Computed values

FeGe2F6 (P-1, no. 2), -3% isotropic strain within the (001) plane | r2SCAN+rVV10 | total magnetic moment per atom: 0.44 μB per atom
AgCuIn2S4 (I-42m, no. 121) | SCAN (remark: doubtful: it includes the strain energy of another functional's geometry) | E_form: -0.60 eV/atom
CrPt7 (Fm-3m) | DFT-PBEsol | cell volume per atom: 14.8 Å^3/atom
Ni5GeSi (P4/mmm, no. 123) | DFT-r2SCAN | density of states within about 0.2 eV of the Fermi energy: 0.249 states/eV per atom
BaAl2Fe2O7 (P63/m, no. 176), under 4.5 GPa pressure | r2SCAN+rVV10 | electron band mass: 3.55 m₀
Cu3AgPb2Te6 (P1), +3% uniaxial strain along [001], other dimensions held | DFT-r2SCAN | average nearest-neighbor distance ⟨d_NN⟩: 2.665 Å | minimum distance from Te to its nearest neighbors: 2.561 Å | first-shell Te bond distance (max.): 3.036 Å
Sn3Ge4Si3 (Imm2, no. 44), +0.75% isotropic strain within the (001) plane | DFT-HSE06 | computed direct gap E_g,dir: 0.650 eV | ΔE vs. the undeformed cell: 1.031 meV/atom | average in-plane stress (σ_xx + σ_yy)/2 (tensile > 0): 0.902 GPa
MnIrCoGe (F-43m) | DFT-r2SCAN | cell volume per atom: 13.0 Å^3/atom
LuCo2As2 (I4/mmm) | WC | cell volume per atom: 15.0 Å^3/atom
KLiTlSb (R3m, no. 160) | DFT-HSE06 | computed E_gap: 0.64 eV
Mg2VPN4 (Fmm2) | vdW-DF-C09 (remark: doubtful: it includes the strain energy of another functional's geometry) | E_form: -1.05 eV/atom
Be4Mg2SeTe5 (Cm, no. 8) | DFT-PBEsol | E_form: -0.52 eV/atom
Sn3Si3N8 (C2), +1.5% uniaxial strain along [001], other dimensions held | DFT-PBEsol (remark: doubtful) | hole eff. mass (directional harmonic avg.): 1.488 m₀
Ni5FeCo4 (P4/mmm, no. 123) | SOGGA | E_form: 0.13 eV/atom
ZrNH (F-43m, no. 216) | SevenNet-l3i5 (machine-learned potential) | cell volume per atom: 10.8 Å^3/atom
Sr2ZnAg4Ga3 (P-4m2) | DFT-r2SCAN | E_form: -0.29 eV/atom
Sc3IrRhGa (I4/mmm, no. 139) | PET-MAD-S 1.6 (machine-learned potential) | elastic constant C44: 63.27 GPa | Poisson's ratio (Voigt–Reuss–Hill average): 0.334 | isotropic aggregate V_P: 4.699 km/s | transverse sound velocity v_t of the polycrystalline aggregate: 2.348 km/s | Debye temperature derived from elastic moduli: 303.4 K
Fe7Co (Pmmm) | DFT-PBEsol | computed E_gap: 0.00 eV
Cs4TlSb3 (Pmm2, no. 25) | PET-MAD-S 1.6 (machine-learned potential) | shear modulus (VRH average): 6.59 GPa | VRH Young's modulus: 16.97 GPa | Poisson's ratio (Voigt–Reuss–Hill average): 0.288 | isotropic aggregate V_P: 2.159 km/s | transverse sound velocity v_t of the polycrystalline aggregate: 1.178 km/s | Debye temperature derived from elastic moduli: 107.5 K
Fe3Co4Ge2 (P-3m1, no. 164) | DFT-r2SCAN (remark: doubtful: it includes the strain energy of another functional's geometry) | E_form: -0.16 eV/atom
Fe7Pt (Pmmm, no. 47) | MACE-MPA-0 (machine-learned potential) | cell volume per atom: 12.5 Å^3/atom
AgInTe2 (silver indium telluride) (Pca21, no. 29) | B1WC | onset of the high-absorption region (α ≥ 10/μm): 1.763 eV | optical reflectance for 589 nm light: 33.30 % | refractive index n (λ = 589 nm): 3.407 | extinction coefficient κ (λ = 589 nm): 1.005 | refractive index n (λ = 193 nm): 1.732 | extinction coefficient κ (λ = 193 nm): 2.106 [experiment: AgInTe2 (chalcopyrite, I-42d): refractive index = 3.4]
Mg5Se4Te (I4/mmm, no. 139) | DFT-HSE06 | computed E_gap: 2.12 eV
Cd2Zn5Te7 (R3m, no. 160), -0.5% isotropic strain within the (0001) plane | DFT-r2SCAN | cell volume per atom: 30.2 Å^3/atom